Computed values

According to r2SCAN+rVV10, WAlO4 (Cmmm) has a formation energy of -2.71 eV per atom.
At the DFT-PBEsol level, hexagonal Cr<sub>4</sub>AuGaC<sub>2</sub> (P-6m2) shows a formation energy of -0.12 eV per atom.
According to DFT-PBEsol, La6Ru2Zn (C2/m) has a formation energy of -0.20 eV per atom.
At the DFT-HSE06 level, tetragonal Ta<sub>2</sub>NbGa<sub>2</sub> (P4/mbm) (remark: doubtful: it includes the strain energy of another functional's geometry) shows a formation energy of -0.40 eV per atom.
At the PET-OMat-S (machine-learned potential) level, orthorhombic InAl<sub>2</sub>Sb<sub>3</sub> (Imm2) shows a formation energy of -0.13 eV per atom.
According to DFT-HSE06, trigonal HgAs<sub>2</sub> (P-3m1) (remark: doubtful: it includes the strain energy of another functional's geometry) has a formation energy of 0.08 eV per atom.
According to DFT-PBEsol, Y5AuTe4 (I4/m) has a formation energy of -1.29 eV per atom.
At the MACE-MPA-0 (machine-learned potential) level, hexagonal Zr<sub>3</sub>Co<sub>2</sub>Cu<sub>3</sub> (P-62m) shows a formation energy of -0.22 eV per atom.
According to DFT-PBEsol, rhombohedral CaGa<sub>2</sub>B<sub>2</sub>O<sub>7</sub> (R-3c) has a formation energy of -2.42 eV per atom.
At the PET-MAD-S 1.6 (machine-learned potential) level, tetragonal Mg<sub>2</sub>ZrRh (P4mm) (remark: doubtful: it relaxed to a cell whose proportions differ from the given one's by over 8%) shows a formation energy of -0.39 eV per atom.
At the vdW-DF-cx level, Ti3Se2S3Te (P1) (remark: doubtful: it includes the strain energy of another functional's geometry) shows a formation energy of -1.37 eV per atom.
According to DFT-PBEsol, orthorhombic Ba<sub>2</sub>CdAsP (Ima2) has a formation energy of -0.88 eV per atom.